Simulation summary

When the (111) surface of CdSe (F-43m) (21.2 Å slab, with a stepped cut in a cell of 8.67 × 8.67 Å at 60°, on one of the slab's two faces, for the Se atom 0.05 Å below the outermost atom) is calculated with DFT (r2SCAN) (remark: may depend on the slab's thickness), the Bader effective charge Q is -0.82 e and the nearest Se–Cd separation is 2.688 Å. We ran DFT (r2SCAN) on the (100) surface of PdSi (Pnma) (MnP-type structure, axes b < a < c, 16.7 Å slab, a corrugated cut whose sides interlock by 0.03 Å, with Pd outermost on both sides, reconstructed in a cell of 6.13 × 6.91 Å, for the Pd atom 0.85 Å below the outermost atom) and found that its Bader effective charge Q is -0.45 e and its nearest Pd–Si separation is 2.438 Å. When the (110) surface plane of cubic SrO (strontium oxide) (Fm-3m) (16.4 Å slab, with a stepped cut in a cell of 5.16 × 7.30 Å, for the O atom 0.07 Å below the outermost atom) is calculated with DFT (r2SCAN), the Bader effective charge Q is -1.55 e and the nearest O–Sr separation is 2.384 Å. When the (111) surface plane of cubic MgO (magnesium oxide) (Fm-3m) (17.0 Å slab, with a stepped cut in a cell of 5.93 × 5.93 Å at 60°, on one of the slab's two faces, for the outermost O atom) is calculated with DFT (r2SCAN) (remark: may depend on the slab's thickness), the Bader effective charge Q is -1.62 e and the nearest O–Mg separation is 1.917 Å. When the (111) surface plane of cubic GaAs (gallium arsenide) (F-43m) (19.6 Å slab, with a stepped cut in a cell of 8.02 × 8.02 Å at 60°, on one of the slab's two faces, for the As atom 1.26 Å below the outermost atom) is calculated with DFT (r2SCAN) (remark: may depend on the slab's thickness), the Bader effective charge Q is -0.74 e and the nearest As–Ga separation is 2.484 Å.